## rhombohedral ZnAgNiSr (space group R3m)
SCAN+rVV10 results
N(E) within ~0.2 eV of E_F: 0.452 states/eV per atom
average Fermi velocity: 5.542 10⁵ m/s

## HfPtZn2 (space group Fm-3m)
HSE06 results
V/N: 15.5 Å3/atom

## orthorhombic Li₂GeSe₃ (space group Imm2)
PBEsol results
V/N: 23.1 Å3/atom

## CuGa3P2S2 (space group P-4m2)
MACE-MPA-0 (machine-learned potential) results
stiffness matrix element C44: 42.15 GPa
Poisson's ratio ν_H in the Hill approximation: 0.304
isotropic aggregate V_P: 5.339 km s⁻¹
transverse elastic wave velocity in the polycrystal: 2.833 km s⁻¹
θ_D from the mean sound velocity: 346.7 K

## tetragonal Cs₂GeCl₂Br₂ (space group I4/mmm)
LDA results
heat of formation: -1.92 eV atom⁻¹

## rhombohedral InScLa₂O₆ (space group R3̄)
r2SCAN results
remark: doubtful
electron effective mass: 3.49 m_0

## rhombohedral Zn₂ScSbS₆ (space group R3)
MACE-MPA-0 (machine-learned potential) results
bulk modulus K: 74 GPa

## cubic LiCsSO₄ (space group F4̄3m)
PBEsol results
VRH shear modulus G: 19.77 GPa
Hill-averaged Young's modulus: 51.15 GPa
stiffness matrix element C11: 60.16 GPa
stiffness matrix element C12: 31.95 GPa
stiffness matrix element C44: 24.78 GPa

## cubic Nb₃Zr (space group Fm3̄m)
HSE06 results
calculated bandgap: 0.00 eV
observed: Zr0.25Nb0.75 (alloy): band gap = 0 eV (metallic, no gap)

## PdAgC2 (space group P63/mmc)
LDA (VWN) results
N(E) within ~0.2 eV of E_F: 0.516 states/eV per atom

## InGeS3 (space group P-31m)
HSE06+D3(BJ) results
V/N: 21.5 Å3/atom

## tetragonal Ca₂SF₂ (space group I4/mmm)
r2SCAN+D4 results
V/N: 16.3 Å3/atom

## Nb6InBi (space group Pm-3)
r2SCAN results
remark: without LO-TO splitting
maximum zone-center phonon frequency (no LO-TO splitting): 197 1/cm

## rhombohedral Ga₂In₅P₅As₂ (space group R3m), (0001) biaxial strain, ε = +1.5%
PBEsol results
energy relative to the unstrained structure: 4.640 meV/atom
mean in-plane stress σ_∥ (positive = tensile): 1.970 GPa

## Ga3BN3As (space group P3m1)
r2SCAN results
heat of formation: -0.18 eV atom⁻¹

## V4C3 (space group C2/m)
r2SCAN results
a-axis lattice constant: 10.52 Å
length of lattice vector b: 2.934 Å
unit-cell parameter c: 5.045 Å
volumetric mass density: 5.741 g/cm³
mean nearest-neighbor separation: 1.991 Å
lattice parameter β (conventional cell): 117.0 °